When an H atom (neighbours Ga at 1.56 Å (which has 3 O), In at 2.31 Å (4 O); nearest O at 2.58 and 2.76 Å) at an O vacancy holding one H (charge -1; as H on metal; the missing O was bonded to 1 In and 2 Ga; nearest metals Ga at 1.6 Å, In at 2.3 Å, Ga at 2.6 Å, Zn at 3.5 Å and Ga at 3.5 Å) in low-density a-InGaZnO4 (ρ = 5.53 g/cm³) is calculated with r2SCAN meta-GGA (remark: such values missed their lab check, which had only other elements; a learned potential made the glass; metals trap two of the electrons, and in HSE06 such forms are almost never as stable as charge +1; includes a lasting rearrangement of the glass), the ²H quadrupolar coupling constant (C_Q) is 0.076 MHz and the EFG asymmetry parameter η is 0.12.